Computed values

At the PBE+D3 level, a silicon atom occupying a gallium lattice site (SiGa) (site 3 of 4) in Ga₄Se₃S (P3m1, no. 156) (1 in 16) (remark: doubtful: it includes the strain energy of another functional's geometry) shows a substitutional energy of 1.63 eV.
At the LDA level, Ge₃Si₂C (Imm2, no. 44) shows a formation enthalpy of 0.19 eV per atom.